Calculated properties

CaAs$_2$O$_6$ (R3, #146) by TASK → calculated excess of the least direct gap over the band gap in TASK 0.00 eV
bixbyite Ti2O3 (Ia-3), double counting: following, bands: r2scan, kelvin: 600 by r²SCAN+DMFT at 600 K, paramagnetic → paramagnet's largest lasting local moment along one axis by DMFT 0.94 μB, largest instantaneous local moment along one axis by DMFT 1.31 μB